the gas-phase reaction PbEt2 → PbEt + Et by PBE0-D3(BJ) → d(Pb-C) to the leaving ligand in the reactant 2.288 Å, total Wiberg-Mayer bond index to the leaving ligand 0.91, relaxed bond stiffness (inverse compliance) of the bond being cleaved 150 N/m, q_Bader(LG), reactant (LG = leaving group) -0.38 e, electronic dissociation energy to unrelaxed fragments 234 kJ/mol
gas-phase reaction PbEt4 → PbEt3 + Et by PBE0-D3(BJ) → d(Pb-C) to the leaving ligand in the reactant 2.246 Å, total Wiberg-Mayer bond index to the leaving ligand 0.84, relaxed bond stiffness (inverse compliance) of the bond being cleaved 169 N/m, q_Bader(LG), reactant (LG = leaving group) -0.29 e, electronic dissociation energy to unrelaxed fragments 260 kJ/mol